WC predicts that Sr₂Hg₄CdSn (R3̄m) (remark: doubtful: it includes the strain energy of another functional's geometry) has an energy of formation of -0.5 eV per atom.

MACE-MPA-0 (machine-learned potential) gives ordered AlAs₀.₂₅P₀.₇₅ (P4̄3m) (+0.75% biaxial strain in the (111) plane) an energy relative to the unstrained cell of 1.444 meV/atom and a mean in-plane stress, positive in tension of 1.433 GPa.